Compound & Method & Remark & Result \\
\hline
amorphous Ni44Pt31B18P7 & DFT-r2SCAN & a learned potential made the glass; this method failed its lab check & κ_total(600 K) 12.6 W/(m K) \\
glassy Ti70Zr22Cu8 (at.%) & DFT-r2SCAN & a learned potential made the glass; this method failed its lab check & κ_total(600 K) 8.96 W/(m K) \\
glassy Cu74Ti26 (at.%) & DFT-r2SCAN & a learned potential made the glass; some cells are partly ordered; this method failed its lab check & κ_total(100 K) 2.06 W/(m K); κ_total(150 K) 2.92 W/(m K); κ_total(200 K) 3.72 W/(m K); κ_total(250 K) 4.50 W/(m K); κ_total(400 K) 6.82 W/(m K); κ_total(500 K) 8.37 W/(m K) \\
glassy Ta70C30 & DFT-r2SCAN & a learned potential made the glass; this method failed its lab check & κ_total(600 K) 8.09 W/(m K) \\
glassy Ni61Ta29Si10 (at.%) & DFT-r2SCAN & a learned potential made the glass; this method failed its lab check & κ_total(600 K) 8.92 W/(m K) \\
glassy Cu75La25 & DFT-r2SCAN & a learned potential made the glass; this method failed its lab check & κ_total(100 K) 2.24 W/(m K); κ_total(150 K) 3.19 W/(m K); κ_total(200 K) 4.10 W/(m K); κ_total(250 K) 5.00 W/(m K); κ_total(400 K) 7.70 W/(m K); κ_total(500 K) 9.52 W/(m K) \\
W50Ta5Si8B37 glass (at.%) & DFT-r2SCAN & a learned potential made the glass; this method failed its lab check & κ_total(600 K) 8.78 W/(m K) \\
amorphous W74Ni26 & DFT-r2SCAN & a learned potential made the glass; this method failed its lab check & κ_total(600 K) 11.2 W/(m K) \\